At the HSE06-D3(BJ)//r2SCAN+rVV10 with a ωB97M-V cluster correction level, the reaction O-Ga(NMe2)2* + NH3 → O-Ga(NH2)(NMe2)* + HNMe2 (co-reactant's ligand exchange; following O-H* + Ga(NMe2)3 → O-Ga(NMe2)2* + HNMe2; the grafted Ga is bonded to one O and one OH of the surface) on (101) face of α-cristobalite (SiO2) bearing 4.9 single silanols (≡Si–OH) per square nanometre (cell area 1.63 nm²) (remark: r2SCAN+rVV10 missed its lab check on barriers; a barrierless path may exist; a higher saddle may lie on the way; the saddle covers only a later part of the step; the saddle covers only part of the step) shows a backward activation energy from the adsorbed product complex of 0.23 eV.